Simulation summary

Formula	Symmetry	Case	Functional	Remark	Result
H2 adsorbed on the mixed aluminum/iridium-terminated (110) face of IrAl already covered with 2.9 N(CH3)2 species per square nanometer	-	simulation cell of 1.02 nm² in the surface plane	RPBE//rev-vdW-DF2	the same calculation in rev-vdW-DF2 missed its lab check on clean surfaces	adsorption energy, with more negative values meaning stronger binding 0.00 eV
WC	P-6m2	interstitial S atom (S_i), preferred site, S chemical potential from S2(g)	r2SCAN+rVV10 on rescaled r2SCAN geometries	not checked against measurements	solution energy without ZPE correction 5.18 eV; solution energy with zero-point vibrational energy (ZPVE) evaluated at the r2SCAN level 5.25 eV
gaseous Sc(NEtMe)2(OH)	-	name: bis(ethylmethylamido)(hydroxo)scandium	B2GP-PLYP-D3(BJ)//ωB97X-D3(BJ)	not checked against measurements	ionisation energy (vertical) 7.60 eV; first adiabatic ionization energy (cation relaxes to a rearranged structure) 6.81 eV; EA_adiab 0.22 eV; VDE (anion) 0.57 eV
amorphous In-Ga-Zn oxide (In:Ga:Zn = 1:4:1)	-	Ga atom (neighbours O at 1.81, 1.85 and 1.87 Å; H at 1.63 Å; nearest metal Ga at 3.00 Å; 1.63 Å from the defect) at an O vacancy holding two H (charge +2; as one H on metal and a hydroxyl; the missing O was bonded to 3 Ga and 1 Zn; nearest metals Ga at 1.8 Å, Ga at 2.0 Å, Ga at 2.4 Å, Zn at 2.7 Å and Ga at 3.5 Å)	HSE06 on r2SCAN geometries	such values missed their lab check; a learned potential made the glass	⁷¹Ga quadrupolar coupling constant C_Q -19.5 MHz; asymmetry parameter η of the electric field gradient tensor 0.43
single Ta atom adsorbed at the B step edge (triangular microfacet) of Al(111)	-	-	RPBE	the same calculation in r2SCAN+rVV10 missed its lab check on metal adatoms; the adatom is metastable, as it's lower once it enters or rearranges the surface; the adatom is partly embedded, or the surface buckles under it	adsorption energy at the step foot, relative to the free atom (negative = bound) -5.554 eV
lone Mg adatom at a square-microfaceted A step on Cu(111)	-	-	RPBE	the same calculation in r2SCAN+rVV10 missed its lab check on metal adatoms	adsorption energy at the step foot, relative to the free atom (negative = bound) -1.772 eV
first transition state in the aqueous cleavage of the Si-O bond of Si(OH)2-O in the ring Si(OH)2O(SiH2O)4 (a cluster model of SiO2) by two HF	-	3 further explicit waters, etchant at 1 mol/L, its parts already together, associative path; at this point: Si-F forms and 2 H transfers	B3LYP-D4/C-PCM	-	Si–O_LG distance (LG: leaving group) 1.673 Å; unsigned wavenumber of the imaginary mode 168 cm⁻¹; Si-F distance (forming bond) 2.156 Å; angle between the forming bond and the leaving-group bond 178 degrees
In-Ga-Zn oxide (amorphous, 10:1:1 metal atomic ratio)	-	O atom (neighbours In at 2.07 Å (which has 5 O), In at 2.19 Å (5 O), In at 2.19 Å (6 O)), non-defective cell, melt-quench realization 5, spectrum broadened by 1 eV, photon energies calibrated using the experimental ZnO peak	r2SCAN with half a core hole	not checked against measurements; a learned potential made the glass	absolute height of the 1st of 4 peaks in the oxygen K-edge absorption spectrum 1.23 Mb; peak absorption cross section at the oxygen K edge (2nd peak out of 4) 0.64 Mb; σ_peak (O K-edge XAS, peak 3 of 4) 1.06 Mb; maximum cross-section of the 4th of 4 peaks in the O K-edge absorption spectrum 0.42 Mb
bare MgO(100) surface	-	ordered monolayer of the phosphonic acid C4H11O3P (R-PO(OH)2 → RPO3H* + H*, R = butyl, H* on a surface anion), coverage 3.25 molecules nm⁻², 2 per surface cell	BEEF-vdW on rev-vdW-DF2 geometries	this kind of calculation missed its lab check; such changes were mostly too negative	ΔΦ (vacuum level shift, no band bending) 1.10 eV
gas-phase Ta(N(CH3)2)5 + H2O2 → Ta(N(CH3)2)4(OOH) + HN(CH3)2	-	-	transition-state theory with Eckart tunneling on r2SCAN-D4//ωB97X-D3(BJ)	the same calculation in ωB97M-V missed its lab check on rates; part of the path wasn't followed, so the barrier may be higher; overstated, as the saddle lies below the reactants	log10 of the bimolecular rate constant in cm³/(molecule·s) at 100 °C (high-pressure limit) -9.6; log10 of the bimolecular rate constant in cm³/(molecule·s) at 200 °C (high-pressure limit) -10.5; log10 of the bimolecular rate constant in cm³/(molecule·s) at 300 °C (high-pressure limit) -11.2; log10 of the bimolecular rate constant in cm³/(molecule·s) at 400 °C (high-pressure limit) -11.8
net deposition reaction 5 Mo(C6H6)2(gas) + Si3H8(gas) = Mo5Si3(solid) + 10 C6H6(gas) + 4 H2(gas)	-	-	ωB97M(2) with measured sublimation enthalpies and rev-vdW-DF2's formation energy of the solid	the same calculation in ωB97M-V missed its lab check	ΔH_298K for the reaction -10.36 eV
TaF* → Ta* + F* elementary step on the (10-12) facet of TaSi2 (Si termination, 2.6 SiCl/nm² precoverage)	-	simulation cell of 1.53 nm² in the surface plane	optB88-vdW//rev-vdW-DF2	the same calculation in rev-vdW-DF2 missed its lab check on clean surfaces' barriers	energy barrier for the surface reaction from the adsorbed initial state 1.59 eV; activation energy of the reverse reaction from the separately adsorbed products 0.20 eV; difference in gas-referenced transition-state energy between the covered and clean surfaces (covered − clean) -0.13 eV